Computed values

Sr2CdAs2 (space group Cmc21) was studied in r2SCAN+rVV10, where its shortest Cd–As bond length equals 2.69 Å and its shortest Sr–As bond length equals 3.05 Å. Within r2SCAN + SOC, electrons in the conduction band of defect chalcopyrite cadmium thioaluminate (space group I$\bar{4}$, tetragonal) is found to have a S (600 K, doping 1e+18 cm⁻³) of -427 uV/K, a S (600 K, doping 1e+19 cm⁻³) of -235 uV/K and a S (600 K, doping 1e+20 cm⁻³) of -84 uV/K. Mg$_3$Ni$_5$O$_8$ (space group R$\bar{3}$m, rhombohedral) (at a temperature of 300 K) was studied in r2SCAN+U, where its κ$_L$ along a in a single 100 nm grain equals 12 W/(m K), its κ$_L$ ∥ b (within one 100 nm grain) equals 12 W/(m K) and its intragrain lattice thermal conductivity along c for a grain size of 100 nm equals 9.9 W/(m K). Within DFT (r2SCAN), Ho3Tl5 (space group Cmcm) is found to have a density of states at the Fermi level with spin-orbit coupling of 0.47 per eV per atom. Bi$_2$O$_2$(SO$_4$) (space group C2/c, monoclinic) was studied in DFT (r2SCAN), where its main Raman peak position equals 75 cm⁻¹, its area % of the strongest Raman peak equals 19, its absolute Raman scattering efficiency of the strongest line equals 270 ×10⁻⁹ per cm per sr, its total Raman scattering efficiency equals 1400 ×10⁻⁹ per cm per sr and its average electronic contribution to the dielectric constant equals 4.84. Within DFT (r2SCAN), CsAuF$_6$ (cesium hexafluoroaurate) (space group R$\bar{3}$, rhombohedral) is found to have a position of the strongest infrared absorption band of 623 cm⁻¹, an integrated molar absorption coefficient of the strongest IR band of 506 km/mol, a total infrared absorption intensity of 888 km/mol and a maximum polar LO phonon wavenumber of 654 cm⁻¹. Within DFT (r2SCAN), Ba$_2$Ga$_2$O$_5$ (space group Imma, orthorhombic) is found to have a shortest Ga–O bond length of 1.83 Å and a shortest Ba–O bond length of 2.61 Å. tau-Co$_{23}$B$_6$ (at a temperature of 300 K) was studied in DFT (r2SCAN), where its frequency at 50% cumulative lattice thermal conductivity equals 72 cm⁻¹ and its frequency at 90% cumulative lattice thermal conductivity equals 172 cm⁻¹. Within DFT (r2SCAN), ordered Ba$_{1.5}$Ca$_{0.5}$Si (space group Ibam, orthorhombic) (at a temperature of 600 K) is found to have a κ$_L$ along a in a single 100 nm grain of 0.40 W/(m K), a κ$_L$ ∥ b (within one 100 nm grain) of 0.44 W/(m K) and an intragrain lattice thermal conductivity along c for a grain size of 100 nm of 0.68 W/(m K). ordered Ge$_{0.25}$Si$_{0.75}$ (space group P$\bar{4}$m2, tetragonal) was studied in r2SCAN + SOC (remark: The undoped crystal's own electrons and holes change the coefficient by 10 μV/K or more up to 10¹⁸ per cm³ at 600 K and up to 10¹⁹ at 900 K, and the second set's often at heavier doping and lower temperature too. Those values hang on the gap, and on giving electrons and holes the same relaxation time. r2SCAN usually makes a gap too narrow. HSE06 gives these bands a gap of 0.89 eV), where its a-axis Seebeck coefficient α$_a$ (undoped, T = 300 K) equals 280 uV/K, its a-axis Seebeck coefficient α$_a$ (undoped, T = 600 K) equals 190 uV/K, its a-axis Seebeck coefficient α$_a$ (undoped, T = 900 K) equals 119 uV/K, its intrinsic c-axis thermopower at 300 K equals -218 uV/K, its intrinsic c-axis thermopower at 600 K equals -54 uV/K and its intrinsic c-axis thermopower at 900 K equals -2 uV/K. Within HSE06 + SOC, hole carriers in ilmenite-type cadmium metagermanate is found to have a S (900 K, doping 1e+18 cm⁻³) of 917 uV/K, a S (900 K, doping 1e+19 cm⁻³) of 719 uV/K, a S (900 K, doping 1e+20 cm⁻³) of 521 uV/K and a S (900 K, doping 1e+21 cm⁻³) of 323 uV/K. Hole carriers in perovskite calcium metaplumbate was studied in HSE06 + SOC, where its S (600 K, doping 1e+18 cm⁻³) equals 728 uV/K, its S (600 K, doping 1e+19 cm⁻³) equals 530 uV/K, its S (600 K, doping 1e+20 cm⁻³) equals 338 uV/K and its S (600 K, doping 1e+21 cm⁻³) equals 164 uV/K. Within DFT (r2SCAN), LiCu$_2$AsS$_4$ (space group I$\bar{4}$2m, tetragonal) (remark: without LO-TO splitting) is found to have a maximum zone-center phonon frequency (no LO-TO splitting) of 371 cm⁻¹. Within r2SCAN + SOC, Cu2ZnSiS4 (space group Pmn21) is found to have a number density of carriers of each sign without doping at 900 K of 1e+15 cm⁻³. Within DFT (r2SCAN), paratellurite (tellurium dioxide) is found to have a thermal expansion contribution to the band gap temperature coefficient at 300 K of -0.03 meV/K, a thermal-expansion term of the zero-point band-gap renormalisation of -7 meV and a thermal expansion (TE) correction to the static-lattice bandgap at 300 K of -12 meV. The Zr(3d) photoemission peak of ordered Zr$_{0.25}$Ti$_{0.75}$N (space group Pm$\bar{3}$m, cubic) (reference: zirconium, in space group 194) was studied in DFT (r2SCAN), where its binding energy below the Fermi energy equals 179.31 eV, its binding energy shift ΔE$_B$ equals 0.51 eV, its initial-state CLS equals -0.02 eV and its core-hole screening contribution to the binding energy shift equals 0.53 eV. Within r2SCAN+rVV10, LaEuI$_4$ (space group C2/c, monoclinic) (at a temperature of 600 K) is found to have a κ$_L$ along a in a single 100 nm grain of 0.46 W/(m K), a κ$_L$ ∥ b (within one 100 nm grain) of 0.29 W/(m K) and an intragrain lattice thermal conductivity along c for a grain size of 100 nm of 0.41 W/(m K). Within HSE06 + SOC, holes in Sr7W4O19 (space group C2/m) (remark: The holes are so heavy that they may hop rather than move in bands, which the calculation assumes) is found to have a (PF/τ)_max (300 K) of 7.0 ×10¹⁰ W/(m K² s), a (PF/τ)_max (600 K) of 8.4 ×10¹⁰ W/(m K² s) and a (PF/τ)_max (900 K) of 9.0 ×10¹⁰ W/(m K² s). MgIn$_2$GeN$_4$ (space group I$\bar{4}$2m, tetragonal) was studied in DFT (r2SCAN), where its mean Mg on-site force constant equals 156 N/m, its mean In on-site force constant equals 254 N/m, its mean Ge on-site force constant equals 403 N/m and its mean N on-site force constant equals 259 N/m. C15 YFe$_2$ was studied in DFT (r2SCAN), where its mean Y on-site force constant equals 117 N/m and its mean Fe on-site force constant equals 92 N/m. Hole carriers in In$_3$VO$_7$ (space group Cmcm, orthorhombic) was studied in HSE06 + SOC, where its S (900 K, doping 1e+18 cm⁻³) equals 820 uV/K, its S (900 K, doping 1e+19 cm⁻³) equals 622 uV/K, its S (900 K, doping 1e+20 cm⁻³) equals 424 uV/K and its S (900 K, doping 1e+21 cm⁻³) equals 232 uV/K. Within HSE06 + SOC, electrons in BiCuO3 (space group Pnma) is found to have a S (300 K, doping 1e+18 cm⁻³) of -664 uV/K, a S (300 K, doping 1e+19 cm⁻³) of -466 uV/K, a S (300 K, doping 1e+20 cm⁻³) of -271 uV/K and a S (300 K, doping 1e+21 cm⁻³) of -99 uV/K. MgAl2GeN4 (space group I-42m) (at 600 K) was studied in DFT (r2SCAN), where its cutoff frequency for 50% of the phonon heat transport in 100 nm grains equals 168 cm⁻¹ and its cutoff frequency for 90% of the phonon heat transport in 100 nm grains equals 397 cm⁻¹. Within DFT (r2SCAN), the O(1s) photoemission peak of ordered BaZr$_{0.75}$Ti$_{0.25}$O$_3$ (space group I4mm, tetragonal) (reference: IrO2, in space group 136) is found to have a core-level binding energy referenced to the VBM of 527.62 eV, a binding energy shift ΔE$_B$ of -2.38 eV, an initial-state CLS of -3.72 eV and a core-hole screening contribution to the binding energy shift of 1.34 eV.